vdW-DF3-opt1 gives the (10-10) surface of Y3PtAu2In3 (space group P-62m) (6.6 Å film) (remark: doubtful: it includes the strain energy of another functional's geometry) a γ_surf of 1.51 J/m2. PBEsol predicts that a neutral Ba self-interstitial (Ba_i) in BaCrSeO6 (space group C2, No. 5) (27-atom cell, from the pure elements) has an E_f of -1.41 eV. HSE06 predicts that a (10-10)-oriented film of Be3N2 (about 7 Å thick, with Zn for the outermost Be) has a conduction band minimum below the vacuum level of 2.13 eV. r²SCAN+rVV10 predicts that vanadium replacing Cr (next to 5 Cr and 7 Ga) in Cr3Ga4 (space group C2/m, No. 12) (1 in 18) (remark: doubtful: it includes the strain energy of another functional's geometry) has a substitution energy of -0.84 eV.